Simulation summary

Formula; Symmetry; Case; Functional; Remark; Quadrupole coupling eQVzz/h of ⁶⁹Ga [MHz]; Net spin on the atom (in its Voronoi cell) [electrons]
gallium(III) nitride (GaN); -; Co substitutional on Ga, charge -1, spin 3/2, about C3v symmetry, nucleus: Ga with 4 N at 1.94 to 1.95 Å, 5.17 Å from the atom with the most spin; PBEsol on HSE06 geometries; -; -1.94; 0.001
β-Ga2O3; C2/m; C on O's site next to F on O's site, charge 0, spin 1/2, on the O site with 3 Ga at a mean 1.91 Å and the O site with 3 Ga at a mean 1.87 Å, about C1 symmetry, nucleus: Ga with 3 O at 1.87 to 1.91 Å and 1 C at 1.89 Å, 1.89 Å from the atom with the most spin; DD-PBE0 on HSE06 geometries; this charge is never the stable one; -42.5; 0.013